Calculated properties

We ran DFT (PBE) on HfSiZrTiO8 (Pmm2) (remark: doubtful: the cell and its end members may not have kept one structure) and found that its energy of mixing from Hf2ZrTiO8 and Si2ZrTiO8 in the Pmm2 structure is 48.73 meV/atom.